DFT results

| compound | space group | case | functional | remark | result | experiment |
|---|---|---|---|---|---|---|
| ordered In0.25Al0.75Sb | Pmm2 | uniaxial [100] strain of +1.6% | PBEsol | without LO-TO splitting | highest Γ-point phonon frequency 320 cm-1 | - |
| Ca2MnN2 | C2/m | - | r²SCAN+rVV10 | - | max. atomic spin moment m_s 2.186 Bohr magnetons | - |
| H2HgF4 | C2/m | at 6 GPa | HSE06+D3 | - | volume per atom 10.1 A^3/atom | - |
| hcp Ar | P6_3/mmc | external pressure of 2 GPa | evGW0@r²SCAN | - | theoretical minimum direct energy gap 13.87 eV | Ar (solid, Fm-3m) at ambient pressure: band gap 14.16 eV |
| SrSc2ZrO6 | P-3m1 | - | PET-OMat-S (machine-learned potential) | - | bulk modulus K 138 GPa | - |
| Cu2CdCl4 | P-42m | - | r2SCAN | - | volume per atom 23.4 A^3/atom | - |
| Pd2In3 | P-3m1 | +1.2% uniaxial strain along [0001] | HSE06 | - | lowest q = 0 optical phonon frequency ν_opt (minus sign if imaginary) 88.40 cm-1 | - |
| MgHg2TeSSe | P2_1 | - | PET-MAD-S 1.6 (machine-learned potential) | - | bulk modulus K 46 GPa | - |
| Mg2Ni3Si | R-3m | - | r2SCAN | - | density of electronic states g(E) within roughly 0.2 eV on either side of the Fermi level 0.378 states/eV per atom | - |
| SbAsO4 | I4_1/a | - | HSE06 | - | lowest q = 0 optical phonon frequency ν_opt (minus sign if imaginary) -101.0 cm-1 | - |
| MgPb3Sn2Te6 | C2/m | at 2 GPa | HISS | - | theoretical bandgap energy 0.87 eV | - |
| Ti2W3C5 | Amm2 | - | PBEsol | - | E_form -0.16 eV atom⁻¹ | - |
| Ta2Mn | I4/mcm | - | HISS | doubtful | C44 87.24 GPa; ω_max(Γ) of the simulation cell 351.9 cm-1; ν_VRH 0.285; polycrystalline longitudinal sound velocity 4.465 km/s; transverse acoustic velocity v_T in polycrystalline form 2.448 km/s; Debye temperature derived from elastic moduli 315.5 K | - |
| ordered InP0.4Sb0.6 | I-4m2 | - | HSE06 | - | theoretical minimum direct energy gap 0.312 eV | - |
| MgSe | P42/mnm | +1.6% biaxial strain in the (100) plane | GAM | - | theoretical minimum direct energy gap 2.420 eV | unstrained MgSe (zincblende, F-43m): band gap 4.0 eV |
| LiInS2 | P-4m2 | - | PBEsol | - | hole eff. mass (directional harmonic avg.) 0.563 mₑ; VRH shear modulus G 16.97 GPa; E_Hill 44.91 GPa; C11 85.49 GPa; C12 18.98 GPa | - |